Computed values

HSE06 run on RhPtZnCd in Pmmm finished: atomic volume = 15 Å3/atom
SCAN run on orthorhombic In₂Ga₃P₃Te₂Se in Pmm2 finished: hole conductivity effective mass (directional harmonic mean) = 0.491 m0
optB88-vdW run on Hf2ZrRh in P4/mmm, +1.6% uniaxial strain along [110] finished: atomic volume = 20 Å3/atom
HSEsol run on rhombohedral Cu₃VS₃Se in R3m finished: theoretical VBM–CBM gap = 1.9 eV